Calculated properties

Formula & Space group & Functional & Result & lab value \\
\hline
AuI & P3221 & HSE06+D3 & calculated least direct gap 2.77 eV; calculated band gap with spin-orbit coupling 2.24 eV; density 8.71 g/cm³; energy above competing phases 52 meV/atom & AuI (P42/ncm): density 8.25 g/cm³ (293 K, pycnometry) \\
K2AcF5 & Cmcm & DFT-HSE06 & calculated least direct gap 8.08 eV; calculated band gap with spin-orbit coupling 7.90 eV & - \\